GGA-PBEsol gives Ti solute diffusion along the fcc-Rh Σ7 (321)/[-111] symmetric tilt GB (remark: the same calculation in r2SCAN missed its lab check) a segregation energy, E_seg, with respect to the most stable bulk site in Rh (negative for attraction) of -0.08 eV.